Computed values

According to GGA-PBEsol, the (010) surface plane of Mn1 Sb1 Ti1 in No. 62 (3.8-Å-thick slab) (remark: doubtful) has a magnetic moment of 0.57 μB per atom.
At the r²SCAN level, Co substituting for Ni (site 1 of 2) in Ni3Al2 in Fdd2 (1 in 18) shows a unit-cell edge length a of 8.425 angstrom, a length of lattice vector b of 11.91 angstrom, a c-axis length of 4.598 angstrom, a doped-site bond distance d_avg, averaged over the 12 nearest neighbours of 2.548 angstrom and a relative change in volume per atom of -0.071 %.
At the GGA-PBEsol level, Cd on the Sn site in In6 Sn1 in No. 148 (site fraction 1/5) shows a unit-cell edge length a of 13.97 angstrom, a c-axis length of 3.217 angstrom, a doped-site bond distance d_avg, averaged over the 8 nearest neighbours of 3.111 angstrom and a relative change in volume per atom of -0.529 %.
According to LDA, the (010) surface plane of strontium tellurate in No. 13 (12.1-Å-thick slab) (remark: doubtful: it includes the strain energy of another functional's geometry) has a specific surface energy of 0.56 J m-2.
According to HISS, the (010) surface plane of Al1 Ga1 S2 Se1 in No. 8 (5.6-Å-thick slab) (remark: doubtful: it includes the strain energy of another functional's geometry) has a specific surface energy of 0.51 J m-2.
According to OFR2, Bi1 N2 Sn1 Ti4 in No. 187 has a N(E) within ~0.4 eV of EF of 0.589 states/eV per atom.
At the MACE-MPA-0 (machine-learned potential) level, O on the P site in As3 La8 N1 P3 in No. 166 (site fraction 1/6) shows a substitutional energy of -1.95 eV.
According to r2SCAN+rVV10, LaCe3Pt16In4 in P-43m has an E_form of -0.86 eV/atom.
According to HSE, a (110)-oriented film of Cu1 K2 O2 (≈11-Å-thick layer, indices in the ordered crystal's lattice basis) has an ionization energy of 4.68 eV.
At the revTPSS level, Au on the Co site (16-fold site) in Co5 Zr1 in No. 216 (site fraction 1/20) shows a N(E) within ~0.4 eV of EF of 1.269 states/eV per atom, a degree of spin polarisation around EF of -69.14 %, a net spin magnetisation per cell of 26.15 μB and a maximum local spin moment of 1.735 μB.
According to HSE, the (010) surface plane of rhodium(III) oxide(II) (7.7-Å-thick slab) has an ionization energy of 5.91 eV.
At the GGA-PBEsol level, the (112̄0) surface plane of C2 Ta3 in No. 166 (6.2-Å-thick slab) shows a work function Φ of 3.82 eV.
According to r²SCAN, neutral interstitial Te in Ag1 Al2 Te4 in No. 111 (relative to the pure elements, supercell of 28 atoms) has a formation enthalpy of 0.80 eV.
At the HISS level, the (11-20) surface of CaHgBr2 in R-3m (6.2 Å film) shows a calculated lowest direct bandgap of 4.250 eV.
According to GGA-PBEsol, the (100) surface plane of Al1 Ge1 Sc1 in No. 63 (3.9-Å-thick slab) has a N(E) within ~0.2 eV of EF of 0.618 states/eV per atom.
According to r²SCAN, the (100) surface plane of Mo4 Nb1 W2 in No. 107 (6.3-Å-thick slab) (remark: doubtful: the cells may differ in a second way, such as a distortion that only some of them made, so their differences needn't come from the stated change) has a work function Φ of 3.92 eV.
According to HISS, the (100) surface plane of Cu1 Ir8 in No. 139 (12.1-Å-thick slab) (remark: doubtful: it includes the strain energy of another functional's geometry) has a specific surface energy of 3.36 J m-2.
At the r²SCAN level, the (100) surface plane of Sb1 Y2 in No. 139 (8.7-Å-thick slab) shows a N(E) within ~0.2 eV of EF of 1.336 states/eV per atom.
At the DD-PBE0 level, Ag1 Fr1 S1 in No. 63 shows a calculated band gap of 3.24 eV.
According to r²SCAN, Ag3 Cu2 Ir1 Ni6 in No. 71 (remark: doubtful) has an E_form of 0.26 eV/atom.
According to HSE, the (101) surface plane of Al5 Co2 Cu1 Ru2 in No. 123 (11.6-Å-thick slab) (remark: doubtful: it includes the strain energy of another functional's geometry) has a specific surface energy of 2.14 J m-2.
At the GGA-PBEsol level, Cd on the Hg site (site 2 of 2) in Be1 Hg3 Te4 in No. 121 (site fraction 1/12) shows a calculated E_LUMO − E_HOMO of 0.161 eV.
According to GGA-PBEsol, Ag1 Al2 Cu2 in No. 127 has a cell volume per atom of 14.0 Å3/atom.
According to r²SCAN, Al substituting for Si in Cs2SiF6 in Fm-3m (1 in 4) has a net spin magnetisation per cell of 1 μB and a maximum local spin moment of 0.146 μB.